Simulation summary

1. inverse perovskite PbBa$_3$O, on the lattice of Ba3SnO: r2SCAN meta-GGA mean distance to the nearest neighbour 2.959 Å, mean distance from the Pb site to its 12 nearest neighbours 3.864 Å
2. rhombohedral VGa$_3$O$_7$ (space group R3m, #160), +2% biaxial strain in the (11-20) plane: r2SCAN meta-GGA energy relative to the unstrained cell 7.021 meV/atom, mean in-plane stress, positive in tension 4.757 GPa
3. orthorhombic BiNbTa$_4$ (space group Amm2, #38): DFT-LDA (remark: doubtful: it includes the strain energy of another functional's geometry) energy of mixing from Nb5Bi and Ta5Bi in the Cmmm structure 5.310 meV/atom
4. MgYScPd2 (space group I-4m2): r2SCAN meta-GGA (remark: without LO-TO splitting) top optical phonon 327 cm⁻¹
5. trigonal ordered Cs$_{0.5}$K$_{0.5}$NaTe (space group P$\bar{3}$m1, #164): DFT (PBEsol) lattice constant a 5.344 Å, lattice constant c 8.819 Å, density 3.603 g/cm³, mean distance to the nearest neighbour 3.310 Å
6. monoclinic ordered Cd$_{0.75}$Zn$_{0.25}$Se$_{0.75}$Te$_{0.25}$ (space group Cm, #8), +0.75% uniaxial strain along [100]: DD-RSH-CAM calculated smallest direct gap 1.694 eV
7. rhombohedral OsCsF$_6$ (space group R$\bar{3}$, #148): r2SCAN meta-GGA (remark: doubtful) mean electron mass 6.63 electron masses
8. Mg2SeTe (space group P3m1), +6.75% shear strain between [0001] and [1-100]: PBE0 calculated band gap 3.3 eV
9. trigonal Cr$_6$S (space group P$\bar{3}$1m, #162): DFT (PBEsol) elastic constant C33 243.0 GPa, elastic constant C44 85.86 GPa, Poisson's ratio (Hill average) 0.366, longitudinal speed of sound in a polycrystal 6.644 km/s, transverse speed of sound in a polycrystal 3.054 km/s, elastic Debye temperature 448.1 K
10. AsSAt (space group P21/m): r2SCAN meta-GGA energy of formation -0.3 eV per atom
11. monoclinic VAlCs$_2$Te$_4$ (space group C2, #5): DFT-LDA largest spin moment on one atom 1.883 μB
12. PdSnSb2 (space group Cmmm): HSE06 hybrid DFT bulk modulus 71 GPa